Calculated properties

| Crystal | Symmetry | Case | Functional | Remark | Result |
|---|---|---|---|---|---|
| Mn2Al3Ga3 | Cmm2 | - | DFT-LDA | - | DOS within ~0.2 eV of E$_{F}$ 0.463 states/eV per atom; spin polarization near E$_{F}$ -7.71 %; highest spin moment of any atom 1.683 μ_B |
| Fe1 Se2 Tl1 | C2/m, #12 | -3% [010] uniaxial strain, lateral dimensions fixed | vdW-DF | not the ground state; doubtful | DOS within ~0.2 eV of E$_{F}$ 0.687 states/eV per atom |